Calculated properties

Formula; System; Functional; Remark; Result
AlH(CH₃)/acac-covered RuAl(100) (Al-terminated, 2.5 acac/nm²); 1.61 nm² cell, acac: acetylacetonate; optB88-vdW//rev-vdW-DF2; the same calculation in rev-vdW-DF2 missed its lab check on clean surfaces; E_f relative to Al(s) and CH₄(g) -0.93 eV
NH₂(ads) on Ir(211) precovered with cyclopentadienyl (Cp) groups at 1.6 per nm²; 1.82 nm² cell; RPBE//rev-vdW-DF2; the same calculation in rev-vdW-DF2 missed its lab check on clean surfaces; formation energy (reference species: NH₃(g), H₂(g)) -0.61 eV